A Sb-for-Si substitution (Sb_Si) in tantalum disilicide (TaSi₂) in P3₂12, No. 153 (substituted fraction x = 1/18) was studied in DFT (PBEsol), where its mean density of states in a window of roughly ±0.4 eV centred on EF equals 0.310 states/eV per atom. An Al-for-Cu substitution (Al_Cu) in Ba₂CuZnO₄ in P4/mmm, No. 123 (substituted fraction x = 1/4) was studied in r²SCAN+SOC, where its mean density of states in a window of roughly ±0.4 eV centred on EF equals 0.140 states/eV per atom. An Ir-for-Ru substitution (Ir_Ru) in RuCo₂NiAl₄ in C2, No. 5 (substituted fraction x = 1/4) was studied in r2SCAN meta-GGA (remark: doubtful: the cells may be in different spin or electronic states, so their differences needn't come from the stated change), where its mean density of states in a window of roughly ±0.4 eV centred on EF equals 0.291 states/eV per atom, its spin polarization P close to the Fermi level equals 25.93 % and its total magnetic moment per cell equals 3.307 μB. Ag₄Sc₄Cd₃InAl₄ in Immm, No. 71 was studied in DFT (PBEsol), where its mean density of states in a window of roughly ±0.4 eV centred on EF equals 0.659 states/eV per atom and its energy of mixing ΔE_mix (reference states: AgScInAl and AgScCdAl, both in space group Pmmm) equals 1.726 meV per atom. Neutral antisite Ga on the Mg sublattice (Ga_Mg) in Mg₂Ir₂Ga in P4/mbm, No. 127 (40 atoms/cell) was studied in HSE06 hybrid DFT, where its mean density of states in a window of roughly ±0.4 eV centred on EF equals 0.192 states/eV per atom. Within r2SCAN meta-GGA, an Al-for-Si substitution (Al_Si) in Mn5Si3-type pentatitanium trisilicide (substituted fraction x = 1/18) is found to have a mean density of states in a window of roughly ±0.4 eV centred on EF of 0.639 states/eV per atom. A Se-for-N substitution (Se_N) (site 2 of 2) in hexagonal ditantalum nitride in P3̄1m, No. 162 (substituted fraction x = 1/9) was studied in DFT (PBEsol), where its mean density of states in a window of roughly ±0.4 eV centred on EF equals 0.424 states/eV per atom. P substituting for Te in Sc2TeSe in R3m (1 in 7) was studied in r2SCAN meta-GGA, where its mean density of states in a window of roughly ±0.4 eV centred on EF equals 0.404 states/eV per atom. Within r²SCAN+D3(BJ), Ga substituting for Si (site 1 of 3) in Nb2W3Si3C8 in P3m1 (16.7% Ga) is found to have a mean density of states in a window of roughly ±0.4 eV centred on EF of 0.418 states/eV per atom. ZrTaSi in P6̄2m, No. 189 was studied in r²SCAN+SOC, where its mean density of states in a window of roughly ±0.4 eV centred on EF equals 0.653 states/eV per atom. A Cd-for-Pt substitution (Cd_Pt) in Cu3Au-type Pt₃Sn (substituted fraction x = 1/24) was studied in HSE06 hybrid DFT, where its mean density of states in a window of roughly ±0.4 eV centred on EF equals 0.200 states/eV per atom. A neutral Ti vacancy defect (Vac_Ti) (next to 2 Ag, 7 Al, 3 Cu and 4 Ti) in Ti₄AgCu₃Al₄ in Amm2, No. 38 (36 atoms/cell) was studied in DFT (PBEsol), where its mean density of states in a window of roughly ±0.4 eV centred on EF equals 0.834 states/eV per atom, its spin polarization P close to the Fermi level equals -3.56 %, its total magnetic moment per cell equals 8.669 μB and its maximum spin magnetic moment on a single atom equals 0.905 μB. Within HSEsol, neutral interstitial H (Hᵢ) in HfSnS₂Te₂ in P3̄m1, No. 164 (24 atoms/cell) is found to have a mean density of states in a window of roughly ±0.4 eV centred on EF of 0.179 states/eV per atom. A neutral Al vacancy defect (Vac_Al) (next to 3 Ni and 3 Pt) in Pt₂NiCuAl₆ in P3m1, No. 156 (30 atoms/cell) was studied in vdW-DF-cx, where its mean density of states in a window of roughly ±0.4 eV centred on EF equals 0.265 states/eV per atom. A neutral C interstitial in Ba2AgCu in P-1 (32-atom cell) was studied in vdW-DF2, where its mean density of states in a window of roughly ±0.4 eV centred on EF equals 0.735 states/eV per atom. Within HSE06 hybrid DFT, TiTaCr in Imma, No. 74 is found to have a mean density of states in a window of roughly ±0.4 eV centred on EF of 0.625 states/eV per atom.